DFT results

Within transition-state theory on r2SCAN+rVV10, the reaction O-H* + BMe3 → O-BMe2* + CH4 (first ligand exchange) on hydroxylated α-Al2O3(0001) slab carrying 15.3 bridging OH groups per square nanometre (computational cell spanning 1.37 nm^2) (remark: this method missed its lab check on barriers) is found to have a log10(k_f/s⁻¹) at 300 °C starting from the adsorbed pre-reaction complex of -1.7 and a log10(k_f/s⁻¹) at 400 °C starting from the adsorbed pre-reaction complex of 0.1.
Within r2SCAN+rVV10, Ba- and Nb-codoped o-Hf0.5Zr0.5O2 (Pca2₁), Ba at 6.25% and Nb at 12.5% of the cation sublattice (σ = 0, Hf13Zr13Nb4Ba2O64 SQS (one configuration), homogeneous P reversal through P4_2/nmc) is found to have a transition-state cell volume normalized per cation site of 34.55 Å³ and a calculated E_g (at the transition state) of 3.13 eV.
SiH3CH3 on Ni/Si-terminated NiSi(111) with preadsorbed acac (1.9 nm⁻²) (1.54 nm² cell, acac: acetylacetonate) was studied in rev-vdW-DF2 (remark: this method missed its lab check on clean surfaces; the clean surface's cell may differ in width), where its ΔE_ads relative to the clean surface (positive = weaker adsorption) equals -0.03 eV.
A pair made of N replacing O and a vacant Y site in cubic yttrium(III) oxide (charge 0, spin 1, on the Y site with 6 O at a mean 2.28 Å, about C1 symmetry, nucleus: O with 4 Y at 2.29 to 2.31 Å, 3.71 Å from the atom with the most spin) was studied in r2SCAN on HSE06 geometries (remark: in a test radical the isotropic part was over 25% off the all-electron value), where its isotropic ¹⁷O HFCC equals -0.88 MHz and its ¹⁷O anisotropic HFCC A_aniso (A∥ = A_iso + 2A_aniso) equals -0.60 MHz.